Simulation summary

At the r2SCAN+rVV10 level, Sr₆IrCu [C2/m] shows an elastic constant C46 of 0.2 GPa. According to r2SCAN shifted to the HSE06 gap, NaZnPO₄ [I4̄] has a static refractive index n(0) of 1.54, an ion-clamped dielectric constant of 2.37, a n at 589 nm of 1.55, a birefringence in the long-wavelength limit of 0.011, a Δn(589 nm) of 0.011 and an Abbe number of 69. According to r2SCAN, Tl₄PbU₃O₁₂ [Im3̄m] has a mean atomic volume of 16.9 Å³ per atom. At the r2SCAN level, Pd4In3Sn [Im-3m] shows an interband imaginary permittivity ε″ at 0.5 eV of 52, an interband imaginary permittivity ε″ at 0.75 eV of 22, an interband imaginary permittivity ε″ at 1 eV of 19, an interband imaginary permittivity ε″ at 1.25 eV of 22, an interband imaginary permittivity ε″ at 1.5 eV of 15 and an interband imaginary permittivity ε″ at 2 eV of 13. According to r2SCAN+U, Co₆OF₁₁ [Amm2] has an electron DOS effective mass of 9.6 m0, a N_c at 300 K of 7.5e+20 cm⁻³, an E(next same-spin CB) − E(lowest CB) of 0.56 eV, a spin splitting between the conduction band edges of 2.34 eV, an effective mass of a hole (m*_h) of 8.2 m0 and a valence band DOS mass of 6.9 m0. At the r2SCAN level, La₄CuAl₃O₁₂ [Im3̄m] shows a principal component of the electric field gradient at the lanthanum site of 0.60 ×10²¹ V/m², an EFG asymmetry parameter η at the La site of 0.01, a La quadrupolar coupling constant C_Q (absolute value) of 2.98 MHz, a highest La NQR frequency of 0.638 MHz, a principal component of the electric field gradient at the copper site of -0.017 ×10²¹ V/m² and an EFG asymmetry parameter η at the Cu site of 0.22. At the r2SCAN+rVV10 level, CsZnAmTe₃ [Cmcm] shows a largest on-site spin moment (sphere-integrated) of 6.22 μB and an altermagnetic stabilisation energy, min E_other − min E_AM of -32 meV per magnetic atom. According to r2SCAN, Ni₃Zn₇ [C2/m] has a Drude plasma frequency of 6.59 eV, a Fermi-surface rms average of v_F of 7.39 ×10⁵ m/s, an interconnect figure of merit ρλ of 8.70 ×10⁻¹⁶ Ω m², an ω_p,min of 6.03 eV, a max. plasma freq. of 6.95 eV and a resistivity–mean free path product along the best axis of 8.05 ×10⁻¹⁶ Ω m². At the r2SCAN shifted to the HSE06 gap level, LiRuTeO6 [P42nm] shows a static refractive index n(0) of 2.46, an ion-clamped dielectric constant of 6.04, a n at 589 nm of 2.79, a birefringence in the long-wavelength limit of 0.143, a Δn(589 nm) of 0.011 and an energy at which direct absorption first reaches 1 per micrometre of 2.10 eV. According to r2SCAN, Sr₄Al₆CrO₁₆ [I4̄m2] has an electron effective mass m* of 11.00 m0. According to r2SCAN, NiAgSn2 [P-3m1] has a width of the energy range where the principal components of Re ε differ in sign of 0.00 eV and a mean interband ε″ (800–2500 nm) of 36. At the r2SCAN level, MnPt6Al [P4/mmm] shows a magnitude of m_s(Mn) with SOC of 4.07 μB, a magnitude of m_s(Pt) with SOC of 0.09 μB and a spin contribution to the total magnetic moment with SOC of 4.48 μB per formula unit. At the r2SCAN level, Ba2AcIrO6 [C2/m] shows a m_e*[010] of 2.9 m0, a m_e* at 5° from c of 5.2 m0 and a m_e* (5° from a*) of 8.7 m0. At the r2SCAN level, YInSn₂ [I4/mmm] shows an interband imaginary permittivity ε″ at 3 eV of 14 and an interband imaginary permittivity ε″ at 5 eV of 5.4. According to r2SCAN+U, Fe₁₃O₁₅ [P1̄] has a convex hull distance ΔE_hull of 51 meV atom⁻¹ and a ρ_calc of 5.43 g/cm³. At the r2SCAN level, Ti₄Ru₇Ge₆ [Im3̄m] shows a Ge quadrupolar coupling constant C_Q (absolute value) of 15.7 MHz and a highest Ge NQR frequency of 2.62 MHz.